DFT results

Within r²SCAN, Cu2Sb-type MnAlGe (T = 600 K) (remark: metallic, and in good metals electrons carry most of the heat; by PBEsol, their part is 17 W/(m K) at 300 K; the lattice part leaves out scattering by electrons, so may be too high) is found to have a lattice thermal conductivity of 5.1 W/(m K), an isotopically pure lattice thermal conductivity of 5.2 W/(m K), a lattice thermal conductivity in 100 nm grains of 3.7 W/(m K), a lattice thermal diffusivity of 1.9 mm²/s, an isochoric heat capacity of 2.72 MJ/(m³ K) and a heat capacity weighted anharmonic linewidth percent of frequency of 2.4.
GaSnO(BO3) (Pnma, orthorhombic) (T = 600 K) was studied in r²SCAN, where its lattice thermal conductivity (a) equals 2.2 W/(m K), its lattice thermal conductivity (b) equals 3.8 W/(m K) and its lattice thermal conductivity (c) equals 2.1 W/(m K).
Within r2SCAN+U, Na2Co(SeO4)2·2H2O (P-1, triclinic) (T = 300 K) is found to have a lattice thermal conductivity (a) of 2.4 W/(m K), a lattice thermal conductivity (b) of 1.9 W/(m K) and a lattice thermal conductivity (c) of 1.4 W/(m K).
Sm(SeO3)Cl (Pnma, orthorhombic) (T = 300 K) was studied in r²SCAN, where its lattice thermal conductivity (a) equals 0.89 W/(m K), its lattice thermal conductivity (b) equals 2.6 W/(m K) and its lattice thermal conductivity (c) equals 1.5 W/(m K).
MgCoF4 (I41md, tetragonal) (T = 300 K) was studied in r2SCAN+U, where its lattice thermal conductivity (a) equals 9.1 W/(m K), its lattice thermal conductivity (b) equals 9.1 W/(m K) and its lattice thermal conductivity (c) equals 13 W/(m K).
Within r²SCAN, ordered Ga0.25Al0.75N (P-43m, cubic) (T = 600 K) is found to have a lattice thermal conductivity of 50 W/(m K), an isotopically pure lattice thermal conductivity of 50 W/(m K), a lattice thermal conductivity in 100 nm grains of 27 W/(m K), a lattice thermal diffusivity of 15 mm²/s, an isochoric heat capacity of 3.40 MJ/(m³ K) and a heat capacity weighted anharmonic linewidth percent of frequency of 0.64.
ScI3 (R-3) (at 600 K) was studied in r2SCAN+rVV10, where its lattice thermal conductivity equals 0.63 W/(m K), its isotopically pure lattice thermal conductivity equals 0.63 W/(m K), its lattice thermal conductivity in 100 nm grains equals 0.56 W/(m K), its lattice thermal diffusivity equals 0.58 mm²/s, its isochoric heat capacity equals 1.08 MJ/(m³ K) and its heat capacity weighted anharmonic linewidth percent of frequency equals 5.1.
CrTeSe4 (P2/m, monoclinic) (T = 600 K) was studied in r2SCAN+rVV10 (remark: metallic, and in good metals electrons carry most of the heat; the lattice part leaves out scattering by electrons, so may be too high), where its lattice thermal conductivity equals 4.0 W/(m K), its isotopically pure lattice thermal conductivity equals 4.0 W/(m K), its lattice thermal conductivity in 100 nm grains equals 2.9 W/(m K), its lattice thermal diffusivity equals 2.3 mm²/s, its isochoric heat capacity equals 1.71 MJ/(m³ K) and its heat capacity weighted anharmonic linewidth percent of frequency equals 2.2.